Computed values

According to r²SCAN, Ga5InN6 (R3, rhombohedral) (remark: without LO-TO splitting) has a maximum zone-center phonon frequency (no LO-TO splitting) of 695 1/cm.